Calculated properties

A sheet of HfSnSSe3 (-1.5% biaxial strain in its plane) was studied in GGA-PBE, where its work function φ equals 5.77 eV.
strontium aluminum hafnium oxide (SrAl2HfO6) in R32, #155 was studied in GGA-PBEsol, where its me* equals 0.64 m_e.
KSrCO3F in P-6m2 (+1.5% uniaxial strain along [0001]) was studied in PBE+D3(BJ)-ATM, where its static k value equals 10.4.
Within r²SCAN, ScInN2 in R-3m (at 2 GPa) is found to have a calculated lowest direct band-gap energy E_dir of 3.100 eV.
HfZnO3 in R32 was studied in WC, where its calculated VBM–CBM gap equals 3.29 eV.
Within PET-MAD-S 1.6 (machine-learned potential), copper hafnium tungsten oxide (Cu2HfWO6) in R-3, #148 is found to have a Hill shear modulus of 72.17 GPa, a polycrystalline Young's modulus (Hill) of 194.7 GPa, a C11 of 335.4 GPa, a C12 of 185.8 GPa, a C13 of 167.3 GPa and a C33 of 251.5 GPa.
Within GGA-PBE, Al4P3Sb in Amm2, #38 is found to have a me* of 0.30 m_e.
As measured, unstrained SiC (6H, P63mc) has an electron mass of 0.69 m_e. 6H-carborundum in P6_3mc, #186 ((0001) in-plane biaxial strain of -2%) was studied in GGA-PBEsol, where its me* equals 0.62 m_e.
Within SevenNet-0 (machine-learned potential), ruthenium cobalt platinum silicide (Ru2CoPtSi8) in R-3m, #166 is found to have a minimum optical phonon frequency ω_min at the Γ point (imaginary modes negative) of -35.61 cm^-1.
Within LDA, MnCoSb2As2 in Pm, #6 is found to have a calculated VBM–CBM gap of 0.00 eV.
Within rev-vdW-DF2, molybdenum rhenium selenide (Mo3ReSe8) in Pmm2, #25 is found to have a formation enthalpy of -0.54 eV per atom.
Within r²SCAN+D3(BJ), Nb3MoS7Se in P3m1 is found to have a crystal density of 4.847 g/cc, a mean nearest-neighbour distance of 2.463 Å, an a of 3.308 Å, a c lattice constant of 24.51 Å and an average distance from the Nb site to its 6 nearest neighbors of 2.464 Å.
Within CHGNet 0.3.0+D3(BJ) (machine-learned potential), barium strontium hafnium oxide (BaSrHf2O6) in P4/mmm, #123 (uniaxial strain ∥ [001]: +0.5%) is found to have an energy relative to the unstrained structure of 0.272 meV/atom and a uniaxial tensile stress (negative in compression) of 1.246 GPa.
Within GGA-PBEsol, hafnium zirconate (HfZrO4) in Cmmm, #65 is found to have a crystal density of 7.336 g/cc, a mean nearest-neighbour distance of 2.086 Å, an a of 6.837 Å, a b of 6.849 Å, a c lattice constant of 3.226 Å and a minimum nearest-neighbour distance for Zr of 2.095 Å.
Within GGA-PBE, a sheet of Bi4TeSe5 (remark: doubtful) is found to have an ionisation energy of 5.85 eV.
Within WC, Li3Pb in Fm-3m is found to have a N(E) within ~0.2 eV of EF of 0.318 states/eV per atom and an average Fermi velocity of 8.353 10⁵ m/s.
TiRuV4W2O20 in Pm, #6 (uniaxial strain ∥ [001]: -1.2%) was studied in PET-OMAD-S (machine-learned potential), where its V/N equals 15.3 Å³ per atom.
Within r²SCAN, magnesium titanium oxide (MgTi4O8) in R-3m, #166 ((0001) in-plane biaxial strain of -0.8%) is found to have an a of 5.938 Å, a c lattice constant of 14.22 Å, a crystal density of 3.944 g/cc, a mean nearest-neighbour distance of 1.995 Å, a shortest Mg–neighbor distance in the first coordination shell of 2.128 Å and a longest Mg–neighbour distance in the first coordination sphere of 2.128 Å.
Within HSE06@PBE, magnesium cadmium sulfide (MgCdS2) in R3m, #160 ((0001) in-plane biaxial strain of +1%) is found to have a calculated VBM–CBM gap of 2.88 eV.
scandium indium gallium oxide (Sc2InGaO6) in P-3m1, #164 ((0001) in-plane biaxial strain of +0.8%) was studied in PW91, where its orientationally averaged effective hole mass (harmonic average) equals 0.668 m_e.
Within GGA-PBEsol, lead zirconate titanate 50/50 (Pb2ZrTiO6) in R3m, #160 is found to have a V/N of 13.3 Å³ per atom.
Within HSE06@PBE, lanthanum lutetium aluminum oxide (LaLuAl2O6) in R32, #155 ((0001) in-plane biaxial strain of +1.2%) is found to have a calculated lowest direct band-gap energy E_dir of 7.165 eV.
SiSn in F-43m (+2% uniaxial strain along [111]) was studied in rSCAN, where its me* equals 0.14 m_e.
When Gd2CuO4 (I4/mmm) is measured, a = 3.89, c = 11.85 Å (tetragonal). Within GGA-PBE, Gd2CuO4 in I4/mmm is found to have an a of 3.912 Å, a c lattice constant of 11.97 Å, a crystal density of 8.011 g/cc and a mean nearest-neighbour distance of 2.146 Å.
intermetallic Pt2Al3 in P-3m1, #164 was studied in MEAM (force field), where its V/N equals 16.2 Å³ per atom.
manganese iron gallium silicide (Mn3Fe3GaSi) in R3m, #160 was studied in MACE-MPA-0 (machine-learned potential), where its Hill shear modulus equals 74.14 GPa, its polycrystalline Young's modulus (Hill) equals 193.1 GPa, its C11 equals 301.7 GPa, its C12 equals 109.7 GPa, its C13 equals 78.32 GPa and its C33 equals 326.5 GPa.
An isolated sheet of MoSSe was studied in PET-OMat-S (machine-learned potential) (remark: without LO-TO splitting), where its highest optical phonon frequency at Γ equals 380 cm^-1.
Within GGA-PBEsol, lead hafnium tin oxide (Pb2HfSnO6) in P4/mmm, #123 (at a pressure of 20 GPa) is found to have a calculated VBM–CBM gap of 2.48 eV.
zirconium copper mercury germanide (Zr4Cu4HgGe) in Cmmm, #65 was studied in GGA-PBEsol, where its V/N equals 16.7 Å³ per atom.
intermetallic AuHg in P6_3/mmc, #194 was studied in PET-OMat-S (machine-learned potential), where its V/N equals 24.0 Å³ per atom.
gallium aluminum antimonide (Ga5AlSb6) in C222, #21 was studied in PET-OMat-S (machine-learned potential), where its V/N equals 30.1 Å³ per atom.
A sheet of ZrMo2O8 was studied in r²SCAN, where its ionisation energy equals 9.21 eV.